Calculated properties

| Formula | Functional | Remark | Barrier height from the separately adsorbed reactants [eV] |
|---|---|---|---|
| the reaction RhHF5* + H* → RhF5* + H2* on Rh(111) | r²SCAN+rVV10//rev-vdW-DF2 | the same calculation in rev-vdW-DF2 missed its lab check; only an estimate, as no saddle converged; the slab's lower magnetic state isn't used | 0.65 |
| the reaction H2* + O* → OH* + H* on Ru(10-15) | rev-vdW-DF2 | this method missed its lab check | 0.91 |
| surface reaction CH3CH* + O* ⟶ CH2CH* + OH* on the Ir(111) slab | rev-vdW-DF2 | this method missed its lab check | 1.07 |
| reaction of adsorbed MoO2F2 with adsorbed AlH3 to form adsorbed AlH3F and MoO2F on Mo(110) | RPBE//rev-vdW-DF2 | a much lower path may exist; DFT didn't follow the whole path; a reactant or product has no intact minimum | 1.51 |